First-principles data

1. orthorhombic lanthanum vanadite (space group Imma), lattice fixed to that of YVO₃: PBE total magnetic moment per atom 0.39 μ_B/atom
2. FePb2TaO6 (space group Pmna): PBEsol+U (remark: not the ground state) total magnetic moment per atom 0.50 μ_B/atom